Computed values

With r2SCAN meta-GGA, we obtain for the Hᵢ defect in cubic hafnium nitride [Fm-3m] (most stable site, H next to 4 Hf and 4 N) a minimum H-Hf distance of 1.92 Å, a minimum H-N distance of 2.10 Å and a H offset from the nearest ideal N position of 1.95 Å.